Compound & Space group & Method & Polycrystalline transverse sound velocity [km/s] & Elastic-constant Debye temperature TD [K] \\
\hline
Sn2GeC & C2/m, #12 & PET-OMAD-S (machine-learned potential) & 2.252 & 269.6 \\